Calculated properties

PdPtGeSi (space group Pmn21)
functional: PBE
remark: doubtful: it includes the strain energy of another functional's geometry
energy of mixing from Pt2GeSi and Pd2GeSi in the Pmn21 structure: -5.002 meV/atom